crystal & symmetry & theory & bulk modulus K [GPa] \\
\hline
hexagonal intermetallic Ti3Co2Ga3 & P-62m & r2SCAN & 145 \\